compound & system & method & remark & result \\
\hline
the reaction Mo(OH)* + H* → Mo* + H2O* on Si-terminated Mo5Si3(110) & - & harmonic transition-state theory on RPBE//rev-vdW-DF2 & probably too high; only an estimate, as no saddle converged & log10 of the forward rate constant in s⁻¹ at 200 °C, per site at unit coverages -7.4; log10 of the forward rate constant in s⁻¹ at 300 °C, per site at unit coverages -3.7; log10 of the forward rate constant in s⁻¹ at 400 °C, per site at unit coverages -1.1; log10 of the reverse rate coefficient in s⁻¹ per surface site at 300 °C, for unit coverages of the reacting species 13.1 \\
a-InZnO (In:Zn = 2:1) & Zn atom (bonded to 4 O at 1.96 to 2.05 Å), defect-free, quenched sample 2 & LAK on r²SCAN geometries & such values missed their lab check; a learned potential made the glass & ⁶⁷Zn quadrupole coupling constant (C_Q) 9.2 MHz \\
the gas-phase reaction YI3 → YI2 + I & - & ωB97M(2)//PBE0-D3(BJ) & not checked against measurements & bond strength as the dissociation enthalpy at T = 298 K 369.0 kJ/mol \\
c-Si & vacancy-Cl pair (V$_\text{Si}$–Cl$_\text{i}$), net spin 1 μB at charge +2 and 0 μB at charge +1 & DD-r²SCAN & may be a broken-symmetry spin state & ΔQ (+2/+1) 1.45 amu^½ Å; largest atomic displacement between the +2 and +1 charge states 0.19 angstrom \\
amorphous SiOCN (hydrogen content 11 at.%, cell composition Si$_{40}$O$_{40}$N$_{18}$C$_{10}$H$_{14}$) & one CO2 molecule, at one cell's lowest site, centred 2.89 Å from the nearest atom of the undisturbed glass, closest contact O to H 2.57 Å & PBE0-D3(BJ) on r²SCAN+rVV10 geometries & not checked against measurements; the glass is a bond-switching model; for the intact gas, which may also react with the glass & binding energy of the dissolved species in the host (free gas as zero, negative if bound) -0.49 eV \\
monoclinic HfO$_{2}$ & H at an interstitial site (H$_\text{i}$), charge +1, no free-carrier scattering, averaged over directions & r²SCAN + T-matrix and Boltzmann transport & this method missed its lab check on dopants that give free carriers; the defect's scattering is probably a little low; the host's anharmonic force constants fit less well than usual & lattice thermal conductivity κ$_{L}$ (300 K, 1e17 defects/cm³) 13.0 W/(m·K); lattice thermal conductivity (LTC) with 1 × 10^18 defects/cm^3 at T = 300 K 13.0 W/(m·K); lattice thermal conductivity κ$_{l}$ (300 K, 1e19 defects/cm³) 13.0 W/(m·K); κ$_{ph}$ (T = 300 K, N$_{def}$ = 1 × 10²⁰ cm⁻³) 12.5 W/(m·K); phonon heat conductivity for 1 × 10²¹ defects per cubic centimeter at 300 K 9.63 W/(m·K) \\
c-In$_{2}$O$_{3}$ & Cu atom occupying an In lattice site (Cu$_\text{In}$), charge 0, spin 1, on the In site with 6 O at a mean 2.18 Å, about S6 symmetry, nucleus: In with 6 O at 2.14 to 2.23 Å, 6.36 Å from the atom with the most spin, mean of 6 alike & HSE06 hybrid DFT & - & net unpaired spin inside the atomic Voronoi polyhedron 0.000 electrons \\
surface step CH$_{3}$C(CH)C(CH$_{2}$)CH$_{2}$* + O* → CH$_{3}$C(C)C(CH$_{2}$)CH$_{2}$* + OH* on the (10$\bar{1}$5) face of ruthenium & - & r²SCAN+rVV10//rev-vdW-DF2 & not checked against measurements & reaction energy with each species adsorbed separately -0.30 eV \\
AlCl2I adsorbed on Al/Sc-terminated Al3Sc(111) & - & rev-vdW-DF2 & some starts fell apart, so it may be short-lived & ΔZPE_ads 0 eV; net atoms-in-molecules (AIM) charge of the adsorbate -0.99 e; adsorbate-induced work function change, one adsorbate per 1.16 nm² 0.54 eV; wavenumber of the stiffest harmonic adsorbate mode 488 cm^-1 \\
ionizing collision of an electron with a free PH$_{2}$F molecule producing PHF + H⁺ + 2e & - & ωB97M-V//ωB97X-D3(BJ) & not checked against measurements & reaction threshold energy from thermochemistry at 0 K 16.78 eV \\
clean Mo(110) surface & reaction Mo(CO)6 → Mo(CO)5* + CO* at a full inhibitor layer of benzenethiol (bound by PhSH → C6H5* + S* + ½ H2; 2.0 per nm²), 1.54 nm² cell & r²SCAN+rVV10 & - & d$_{short}$(Mo-C) of the reacting pairs at the TS 2.04 angstrom; longer of the two reacting Mo-C distances at the TS 2.52 angstrom \\
Si dangling bond back-bonded to three Si atoms near the HfO$_{2}$/Si(001) interface & 0.7 Å into the Si from interface 2, the lower (001) face of Si against HfO2, total charge 0, reaction: Si• + H2O → Si-OH + H & r²SCAN + transition-state theory with a kT/h prefactor & one path at one site in one model; the released atom ends up bonded, not free; an end point may not be fully relaxed; more than one step, with one saddle converged; not checked against measurements & log10 of the forward rate constant (s⁻¹) from the ZPE-corrected barrier at 125 °C 8.5; log10 of the forward rate constant (s⁻¹) from the ZPE-corrected barrier at 400 °C 10.5 \\